At the r2SCAN+D3(BJ)-ATM level, Mo<sub>3</sub>SnS<sub>8</sub> (#44) shows an atomic volume of 19.4 Å^3/atom.